Computed values

formula, space group, system, functional, strain energy per atom [meV atom⁻¹], mean in-plane stress σ∥ (positive = tensile) [GPa]
Cu2AlGaS4, I-4, (001) plane strained biaxially by -3%, PET-OMAD-S (machine-learned potential), 9.519, -2.855